Simulation summary

We ran r2SCAN+rVV10 on Mg1 Pt1 Te2 (Immm, orthorhombic) and found that its C11 is 139 GPa, its C12 is 0.9 GPa, its C13 is 17.2 GPa, its C22 is 90.5 GPa, its C23 is 8.8 GPa and its C33 is 30.3 GPa. When Ba2 H1 O6 Re1 (Cm, monoclinic) is calculated with r2SCAN, the E_f is -2.37 eV per atom. We ran r2SCAN on B1 Ir2 Ni1 Y1 (P4/mmm, tetragonal) and found that its absorption cross section per particle volume (C_abs/V) for a small sphere immersed in water, 400 to 700 nm is 13 μm²/μm³ and its absorption cross section per particle volume (C_abs/V) for a small sphere immersed in water, 700 to 1350 nm is 3.8 μm²/μm³. When Ag3 Mg2 Sr1 (P6/mmm, hexagonal) is calculated with r2SCAN, the V/N is 22.8 Å³/atom.